{"compound": "monoclinic Rb2BrF7", "space_group": "C2/c", "method": "HSE06", "theoretical direct gap E_g^dir [eV]": 5.06, "theoretical band gap including spin-orbit coupling [eV]": 4.92, "theoretical minimum vertical band gap in the presence of SOC [eV]": 4.92}
{"compound": "C8H24AsInSi2", "space_group": "P-1", "method": "r2SCAN+rVV10", "electron effective mass along an axis tilted 20 degrees from [1−10] [m₀]": 0.51, "electron effective mass along an axis tilted 17 degrees from [101] [m₀]": 0.53, "electron effective mass along an axis tilted 10 degrees from [01−1] [m₀]": 0.62}
{"compound": "triclinic CH5N5O6PbS", "space_group": "P-1", "method": "r2SCAN+rVV10", "abs(C_Q) for S [MHz]": 34.7, "S NQR frequency ν_NQR (highest line) [MHz]": 17.9}
{"compound": "trigonal CdBiSb", "space_group": "P3m1", "method": "r2SCAN+rVV10", "ε_2^inter(3 eV)": 7.5, "ε_2^inter(5 eV)": 2.1}
{"compound": "orthorhombic YHfRh", "space_group": "Pnma", "method": "r2SCAN", "ρλ figure of merit along the worst transport axis [×10⁻¹⁶ Ω m²]": 29.0}
{"compound": "hexagonal Zr3NiRu2Ga3", "space_group": "P-62m", "method": "r2SCAN", "ε_2^inter(3 eV)": 19, "ε_2^inter(5 eV)": 12}
{"compound": "tetragonal Y3Cu2", "space_group": "P4/mbm", "method": "r2SCAN", "n(Y 4d) per atom summed over filled states": 2.1, "mean energy of the filled yttrium 4d states measured from the Fermi level [eV]": -1.40, "n(Cu 3d) per atom summed over filled states": 9.7, "mean energy of the filled copper 3d states measured from the Fermi level [eV]": -3.18}
{"compound": "monoclinic Cs2Cu2Si8O19", "space_group": "P21/m", "method": "r2SCAN+U", "maximum spin moment within an atomic sphere [Bohr magnetons]": 0.73, "total energy of the lowest non-AM ordering minus that of the lowest AM ordering [meV per magnetic atom]": -7.3}
{"compound": "tetragonal CoZrSbO6", "space_group": "P42nm", "method": "r2SCAN+U shifted to the HSE06 gap", "long-wavelength refractive index": 2.16, "high-frequency dielectric constant ε_∞": 4.67, "index of refraction at 589 nm": 2.27, "zero-frequency electronic birefringence Δn(0)": 0.041, "birefringence Δn at 589 nm": 0.028, "ν_d": 12}
{"compound": "cubic Y6In2C", "space_group": "Fm-3m", "method": "r2SCAN", "principal component of the electric field gradient at the yttrium site [×10²¹ V/m²]": -11.4, "asymmetry parameter η of the Y EFG tensor": 0.00, "principal component of the electric field gradient at the indium site [×10²¹ V/m²]": 0.00, "principal component of the electric field gradient at the carbon site [×10²¹ V/m²]": 0.00}
{"compound": "tetragonal Ni2IrGa", "space_group": "P4/mmm", "method": "r2SCAN", "theoretical band gap E_g [eV]": 0.0}
{"compound": "tetragonal ScRh4ZnAl2", "space_group": "P4/mmm", "method": "r2SCAN", "remark": "metallic, and in good metals electrons carry most of the heat", "K/G": 1.95, "longitudinal elastic wave velocity (v_l) [km s⁻¹]": 6.14, "shear sound velocity [km s⁻¹]": 3.39, "mean sound speed [km s⁻¹]": 3.77, "Debye temp. [K]": 467, "κ_L,min [W m⁻¹ K⁻¹]": 1.2}
{"compound": "Y6Bi3Sb2Te", "space_group": "C2/m", "method": "r2SCAN+rVV10", "reflectance (λ = 450 nm) [%]": 39, "reflectance (λ = 550 nm) [%]": 39, "reflectance (λ = 633 nm) [%]": 39, "reflectance (λ = 650 nm) [%]": 39}
{"compound": "Mg6RuZn12", "space_group": "R-3", "method": "r2SCAN", "ρλ figure of merit along the worst transport axis [×10⁻¹⁶ Ω m²]": 21.2}
{"compound": "monoclinic Ti3TaMn", "space_group": "C2/m", "method": "r2SCAN", "elastic modulus c44 [GPa]": 41.0, "elastic modulus c55 [GPa]": 54.2, "elastic modulus c66 [GPa]": 47.3, "elastic modulus c15 [GPa]": 6.0, "elastic modulus c25 [GPa]": 1.9, "elastic modulus c35 [GPa]": -12.5}
{"compound": "rhombohedral RbCr(CO3)2", "space_group": "R-3", "method": "r2SCAN+U", "abs(C_Q) for Cr [MHz]": 1.58, "Cr NQR frequency ν_NQR (highest line) [MHz]": 0.791, "principal component of the electric field gradient at the carbon site [×10²¹ V/m²]": 3.00, "asymmetry parameter η of the C EFG tensor": 0.00, "principal component of the electric field gradient at the oxygen site [×10²¹ V/m²]": 12.7, "asymmetry parameter η of the O EFG tensor": 0.96}
{"compound": "rhombohedral MnSiTe3", "space_group": "R-3", "method": "r2SCAN+rVV10", "N(E_F) with SOC [per eV per atom]": 0.39}
{"compound": "orthorhombic Pd3CuAg2", "space_group": "Cmmm", "method": "r2SCAN", "average partial charge on palladium by Bader partitioning [e]": -0.17, "average partial charge on copper by Bader partitioning [e]": 0.27, "average partial charge on silver by Bader partitioning [e]": 0.12}
{"compound": "cubic MnAuSn", "space_group": "F-43m", "method": "r2SCAN", "absolute local spin moment on Mn including SOC [Bohr magnetons]": 4.24, "net spin moment with SOC [μB per formula unit]": 4.20}
{"compound": "haydeeite (Cu3Mg(OH)6Cl2)", "method": "r2SCAN+rVV10", "site-projected magnetic moment of Cu [Bohr magnetons]": 0.70, "site-projected magnetic moment of O [Bohr magnetons]": 0.07}
{"compound": "monoclinic Zr3Zn2", "space_group": "C2/m", "method": "r2SCAN", "interband ε_2 averaged over 800–2500 nm": 41}
{"compound": "triclinic Li2AgThCl8", "space_group": "P-1", "method": "r2SCAN+rVV10", "V/N [Å3/atom]": 24}
{"compound": "triclinic C12H13CuNO3", "space_group": "P-1", "method": "r2SCAN+rVV10", "hole eff. mass (11° from [1−11]) [m₀]": 2.6, "hole eff. mass (5° from [11−1]) [m₀]": 15}
{"compound": "La6FeTe2", "space_group": "P-62m", "method": "r2SCAN+rVV10", "n(La 5d) per atom summed over filled states": 2.4, "mean energy of the filled lanthanum 5d states measured from the Fermi level [eV]": -1.51, "n(La 4f) per atom summed over filled states": 0.1, "mean energy of the filled lanthanum 4f states measured from the Fermi level [eV]": -1.22, "n(Fe 3d) per atom summed over filled states": 6.7, "mean energy of the filled iron 3d states measured from the Fermi level [eV]": -2.31}
{"compound": "HfTiAu6", "space_group": "Pmm2", "method": "r2SCAN", "n(Hf 5d) per atom summed over filled states": 3.1, "mean energy of the filled hafnium 5d states measured from the Fermi level [eV]": -3.42, "n(Ti 3d) per atom summed over filled states": 2.9, "mean energy of the filled titanium 3d states measured from the Fermi level [eV]": -2.07, "n(Au 5d) per atom summed over filled states": 9.6, "mean energy of the filled gold 5d states measured from the Fermi level [eV]": -5.10}
{"compound": "AgF2", "space_group": "Cmce", "method": "r2SCAN", "minimum silver–fluorine bond distance d_min [Å]": 2.09}
{"compound": "CuNiCo4S8", "space_group": "F-43m", "method": "r2SCAN", "ΔH_f [eV/atom]": -0.5}
{"compound": "orthorhombic CaCoB14", "space_group": "Imma", "method": "r2SCAN", "ΔH_f [eV/atom]": -0.2}
{"compound": "monoclinic Na3Nd2ErS6", "space_group": "C2/m", "method": "r2SCAN", "average partial charge on sodium by Bader partitioning [e]": 0.87, "average partial charge on neodymium by Bader partitioning [e]": 1.96, "average partial charge on erbium by Bader partitioning [e]": 1.98, "average partial charge on sulfur by Bader partitioning [e]": -1.42}
{"compound": "tetragonal Sc3Mg4Ag", "space_group": "P4/mmm", "method": "r2SCAN", "elastic modulus c11 [GPa]": 73.7, "elastic modulus c12 [GPa]": 43.3, "elastic modulus c13 [GPa]": 47.5, "elastic modulus c33 [GPa]": 64.3, "elastic modulus c44 [GPa]": 50.9, "elastic modulus c66 [GPa]": 57.5}
{"compound": "La8IrAu2C", "space_group": "P-1", "system": "193Ir Mössbauer spectrum", "method": "r2SCAN", "Ir isomer shift relative to Ir metal [mm/s]": 3.24}
{"compound": "tetragonal MgIr2Si2", "space_group": "I4/mmm", "method": "r2SCAN", "interband ε_2 averaged over 800–2500 nm": 21}